## step MoBr* + H* ⟶ HBr* + Mo* on the Mo(111) slab
optB88-vdW//rev-vdW-DF2 results
remark: the same calculation in rev-vdW-DF2 missed its lab check; probably too high; no saddle, and the path may rise further; the top lies below the separated reactants or products
energy of the proposed path's top above the separately adsorbed reactants: 2.31 eV

## methylated amorphous SiO2 (a model of SiOCH), with 2.8 Si-CH3 and 1.4 OH per nm², reaction [C4H9O3P]H* + Ru(EtCp)(dmpd) → [C4H9O3P]Ru(EtCp)* + Hdmpd (Ru(EtCp)(dmpd) = (2,4-dimethylpentadienyl)(ethylcyclopentadienyl)ruthenium) at a full inhibitor layer of butylphosphonic acid (bound by BuPO3H2 + OH* → PC4H10O3* + H2O; 0.7 per nm²), 1.45 nm² cell, gas at 10 Pa
transition-state theory on rev-vdW-DF2//r2SCAN+rVV10 results
remark: not checked against measurements; from a constrained structure, not a true saddle; one patch of a glass that a learned potential made; the slab may have a lower form; the top may be a constrained point on the way into the layer; with estimated vibrations
Arrhenius activation energy of the reaction from the adsorbed state (250 °C): 1.62 eV
log10 of the rate constant of the reaction from the adsorbed state in s⁻¹ (250 °C): -1.9
log10 of the reverse rate constant in s⁻¹ (250 °C): 4.1
log10 of the reaction probability per collision (250 °C): -14.4

## amorphous In-Ga-Zn-O (In:Ga:Zn = 2:1:3), O atom (bonded to 1 In and 2 Zn; 3.97 Å from the defect) at interstitial H (charge -1; as H on metal; nearest metals Ga at 1.7 Å, Zn at 2.0 Å, Zn at 2.4 Å, Zn at 2.8 Å and Zn at 3.2 Å)
DFT-r2SCAN results
remark: such values missed their lab check; a learned potential made the glass; usually not the lowest form at this charge
quadrupole coupling C_Q of ¹⁷O: 5.46 MHz
field-gradient asymmetry η: 0.47

## amorphous form of InGaZnO4, O atom (of those within 4 Å) whose 1s level changes most at an O vacancy holding one H (charge +1)
HSE06 on r2SCAN geometries results
remark: such values missed their lab check; a learned potential made the glass; some sites aren't minima in HSE06; some sites include a lasting rearrangement of the glass
size of the quadrupole coupling C_Q of ¹⁷O (mean over the 7 sites where it's bonded to 2 In, 1 Ga and 1 Zn): 2.82 MHz
size of the quadrupole coupling C_Q of ¹⁷O (mean over the 3 sites where it's bonded to 2 In and 2 Zn): 1.93 MHz
size of the quadrupole coupling C_Q of ¹⁷O (mean over the 4 sites where it's bonded to 3 In and 1 Zn): 2.52 MHz
size of the quadrupole coupling C_Q of ¹⁷O (mean over the 5 sites where it's bonded to 1 In and 2 Ga): 5.97 MHz
size of the quadrupole coupling C_Q of ¹⁷O (mean over the 3 sites where it's bonded to 1 In, 2 Ga and 1 Zn): 2.79 MHz
size of the quadrupole coupling C_Q of ¹⁷O (mean over the 4 sites where it's bonded to 1 In, 1 Ga and 1 Zn): 5.03 MHz

## CoSi2 (cobalt disilicide) [Fm-3m], free-standing 0.75 nm thick (110) film, 4 atomic planes, ordered array of 5 O adatoms per nm² on the upper surface
RPBE on rescaled r2SCAN geometries results
density of states at the Fermi level (per atom of the conductor): 0.556 states/(eV atom)

## amorphous In-Ga-Zn-O (In:Ga:Zn = 10:1:1), O atom (bonded to 2 In, 1 Ga and 1 Zn at 1.86 to 2.57 Å), sample 1, generated by quenching, no defect introduced
DFT-r2SCAN results
remark: such values missed their lab check; a learned potential made the glass
quadrupole coupling C_Q of ¹⁷O: 2.37 MHz
field-gradient asymmetry η: 0.52

## tetragonal (P42/nmc) HfO2, clamped to the polar phase's (011) plane at -1% biaxial strain, in its own lowest orientation
DFT (LDA) results
remark: not checked against measurements; the tetragonal cell is distorted, and is tetragonal only on average
shortest edge of the pseudocubic cell: 5.052 Å
middle edge of the pseudocubic cell: 5.053 Å
longest edge of the pseudocubic cell: 5.131 Å

## hexagonal gallium nitride, P dopant on a N site, charge +1, spin 1/2, about C1 symmetry, nucleus: Ga with 3 N at 1.91 to 1.93 Å and 1 P at 2.25 Å, 2.25 Å from the atom with the most spin
r2SCAN on HSE06 geometries results
remark: the isotropic part lacks core polarization; in a test radical the isotropic part was over 25% off the all-electron value
isotropic ⁶⁹Ga hyperfine coupling a: -57.8 MHz
axial ⁶⁹Ga hyperfine coupling b (A∥ = a + 2b): 7.97 MHz

## 4H-silicon carbide, O interstitial defect, 4H, q = -2, point group C3v
HSE06 at r2SCAN's lattice results
remark: further local modes may be missing
mean distance from O to 4 Si neighbours (for the defect's O): 1.785 Å

## pair of neutral P and Ni atoms in vacuum, spin-polarized (unrestricted), lowest state found
scalar-relativistic LDA results
remark: unlike r2SCAN's
net number of unpaired spins (0.8 Å apart): 1
net number of unpaired spins (1.3 Å apart): 1

## CO2 dissociation to CO + O on Ru(0001) with 5.9 preadsorbed CO per nm², cell cross-section 1.02 nm^2
rev-vdW-DF2 results
remark: this method missed its lab check on clean surfaces' barriers; any barrier to entering the layer is left out
energy of the transition state relative to the gas-phase reactant: -0.09 eV

## clean β-Si3N4(0001) surface, Cl atom (in BCl2; bonded to B, and to Si of the surface) of reacted BCl3 (split into BCl2 (on N and Si) and Cl (on Si)), areal coverage of 0.67 per square nanometer
HSE06 ΔSCF on r2SCAN+rVV10 geometries results
remark: not checked against measurements; the surface is metastable, as it has a lower form; other products may be lower
core-level Cl 2p3/2 binding-energy shift (relative to Cl bonded to B in gaseous BCl3): 0.02 eV